First-principles data

Within DFT (PBEsol), the copper vanadium oxide CuV2O6 (space group P-1) is found to have an atomic volume of 12.7 Å³ per atom.
Within DFT (PBE), the mercury lead sulfide HgPb3S4 (space group Pm-3m) (remark: doubtful: it includes the strain energy of another functional's geometry) is found to have a formation enthalpy of -0.38 eV atom⁻¹.
The (11-20) surface of NiAl (space group R-3m) (8.2 Å film) was studied in DFT-LDA, where its density of electronic states g(E) within roughly 0.2 eV on either side of the Fermi level equals 0.590 states/eV per atom.
the molybdenum tungsten oxide Mo2WO9 (space group Cmmm) was studied in DFT (PBE) (remark: doubtful: the gap is so narrow that the bands may be crossed or inverted), where its calculated bandgap equals 0.03 eV.
Within DFT (PBEsol), ordered Hf0.5Zr0.5O2 (space group Pban) is found to have an a-axis length of 5.050 angstrom, a unit-cell edge length b of 5.154 angstrom, a c lattice constant of 5.047 angstrom, a ρ of 8.438 g cm⁻³, an average nearest-neighbor distance of 2.055 angstrom and a mean separation ⟨d⟩ between zirconium and its 4 closest neighbors of 2.086 angstrom.
Within DFT (PBEsol), Al5GeH18 (space group Cm) (middle pair) is found to have a binding energy E_b of the defect pair (negative for attraction) of -0.593 eV.
A neutral O monovacancy (site 2 of 3) in lutetium gallium oxide LuGaO3 (space group C2/m) (30-atom cell, from the pure elements) was studied in DFT (PBEsol) (remark: doubtful), where its energy of formation equals 5.04 eV.
B1 AlN was studied in DFT (PBE), where its calculated largest spacing between adjacent energy levels near the Fermi level equals 4.534 eV and its calculated E_LUMO − E_HOMO equals 4.534 eV. In experiments on AlN (hexagonal, P63mc), the band gap is 6.0 eV.